Calculated properties

[ωB97M-V/SMD//B3LYP-D4 with no outer waters] substitution equilibrium [Fe(H2O)6]³⁺ + I⁻ ⇄ [FeI(H2O)5]²⁺ + H2O in aqueous medium (remark: this method missed its lab check; the method's mean absolute error on like measurements is 8.1 log units): binding constant expressed as log10 K at 25 °C = 6.7, ΔrG° at 25 °C = -38.1 kJ/mol
[ωB97M-V/SMD//B3LYP-D4 with no outer waters] [Co(H2O)6]²⁺(aq) + C5H5N(aq) ⇌ [Co(C5H5N)(H2O)5]²⁺(aq) + H2O, ligand, in any protonation state: pyridine (remark: this method missed its lab check; the method's mean absolute error on like measurements is 8.1 log units): binding constant expressed as log10 K at 25 °C = 2.0, ΔrG° at 25 °C = -11.2 kJ/mol
[LC-ωPBE-D3(BJ)/SMD//B3LYP-D4 with no outer waters] the aqueous equilibrium [Ru(H2O)6]³⁺ + CH5N ⇌ [Ru(CH5N)(H2O)5]³⁺ + H2O, ligand, in any protonation state: methylamine (remark: the same calculation in ωB97M-V/SMD missed its lab check; the method's mean absolute error on like measurements is 8.8 log units): binding constant expressed as log10 K at 25 °C = 12.5
[PBE0-D3(BJ)/SMD//B3LYP-D4 with no outer waters] the aqueous equilibrium [Fe(H2O)6]²⁺ + C5H7O2⁻ ⇌ [Fe(C5H7O2)(H2O)4]⁺ + 2 H2O, ligand, in any protonation state: acetylacetonate (remark: the same calculation in ωB97M-V/SMD missed its lab check; the method's mean absolute error on like measurements is 8.8 log units): binding constant expressed as log10 K at 25 °C = 15.3
[r2SCAN-D4/SMD//B3LYP-D4 with 12 explicit outer waters] aqueous equilibrium [Cu(H2O)6]²⁺ + C2H4O7P2⁴⁻ ⇌ [Cu(C2H5O7P2)(OH)(H2O)2]²⁻ + 3 H2O, ligand, in any protonation state: 1-hydroxyethane-1,1-diphosphonate (remark: the same calculation in ωB97M-V/SMD missed its lab check; the method's mean absolute error on like measurements is 1.9 log units): binding constant expressed as log10 K at 25 °C = 16.4
[ωB97M-V/SMD//B3LYP-D4 with no outer waters] aqueous equilibrium [AsCl3] + Cl⁻ ⇌ [AsCl4]⁻ (remark: this method missed its lab check; the method's mean absolute error on like measurements is 8.1 log units): binding constant expressed as log10 K at 25 °C = 1.3, ΔrG° at 25 °C = -7.3 kJ/mol
[PBE0-D3(BJ)/SMD//B3LYP-D4 with 12 explicit outer waters] [Ru(H2O)6]³⁺(aq) + C2H4N4(aq) ⇌ [Ru(C2H4N4)(H2O)5]³⁺(aq) + H2O, ligand, in any protonation state: 3-amino-1,2,4-triazole (remark: the same calculation in ωB97M-V/SMD missed its lab check; the method's mean absolute error on like measurements is 2.2 log units): binding constant expressed as log10 K at 25 °C = 9.5
[DLPNO-CCSD(T)/CBS//B3LYP-D4 plus ωB97M-V/SMD solvation with no outer waters] [Zn(H2O)6]²⁺(aq) + C2H3N(aq) ⇌ [Zn(C2H3N)(H2O)5]²⁺(aq) + H2O, ligand, in any protonation state: acetonitrile (remark: the same calculation in ωB97M-V/SMD missed its lab check; the method's mean absolute error on like measurements is 9.5 log units): binding constant expressed as log10 K at 25 °C = -1.0
[ωB97M-V/SMD//B3LYP-D4 with 12 explicit outer waters] the aqueous equilibrium [SbCl3(H2O)] + Cl⁻ ⇌ [SbCl4(H2O)]⁻ (remark: this method missed its lab check; the method's mean absolute error on like measurements is 1.8 log units): binding constant expressed as log10 K at 25 °C = 0.2, ΔrG° at 25 °C = -1.2 kJ/mol
[r2SCAN-D4/SMD//B3LYP-D4 with 12 explicit outer waters] [Fe(C2H9N2)(OH)(H2O)4]3+ + C2H8N2 = [Fe(C2H8N2)2(H2O)2]3+ + 3 H2O (aqueous), ligand, in any protonation state: ethylenediamine (remark: the same calculation in ωB97M-V/SMD missed its lab check; the method's mean absolute error on like measurements is 1.9 log units; a structure keeps a stray imaginary mode): binding constant expressed as log10 K at 25 °C = 7.8
[PBE0-D3(BJ)/SMD//B3LYP-D4 with 12 explicit outer waters] complexation equilibrium [CoCl4(H2O)2]⁻(aq) + Cl⁻(aq) ⇌ [CoCl5(H2O)]²⁻(aq) + H2O (remark: the same calculation in ωB97M-V/SMD missed its lab check; the method's mean absolute error on like measurements is 2.2 log units; a closed shell was kept, though an open one is lower; a species may have a lower form): binding constant expressed as log10 K at 25 °C = -6.3
[ωB97M-V/SMD//B3LYP-D4 with 12 explicit outer waters plus a DLPNO-CCSD(T) correction found without them] the aqueous equilibrium [In(H2O)6]³⁺ + C2H6O2 ⇌ [In(C2H6O2)(H2O)5]³⁺ + H2O, ligand, in any protonation state: ethylene glycol (remark: the same calculation in ωB97M-V/SMD missed its lab check; the method's mean absolute error on like measurements is 2.3 log units; a species may have a lower form): binding constant expressed as log10 K at 25 °C = -0.9